Computed values

Si substituting for Mo at the coincidence interface of tetragonal MoSi2(110) with Ti-terminated TiN(111), one antisite atom per 0.71 nm², matched at 4:9 surface cells, rotated by 0.1°, TiN strained by 0.9% and 0.6% | GGA-PBEsol (remark: the same calculation in r2SCAN missed its lab check; an idealized interface, with no sites tried inside the TiN; the conductor would break within itself first) | Rice–Wang ΔW_sep per antisite atom (TiN fracture surface, < 0 embrittling): -0.46 eV